Simulation summary

α-lead(II) oxide [P4/nmm], two-dimensional crystal, 1 layer
functional: LDA
remark: doubtful: it includes the strain energy of another functional's geometry
E_form: -1.24 eV atom⁻¹

LiC6 [P6/mmm]
functional: r2SCAN+D4
mean density of states in a window of roughly ±0.4 eV centred on EF: 0.156 states/eV per atom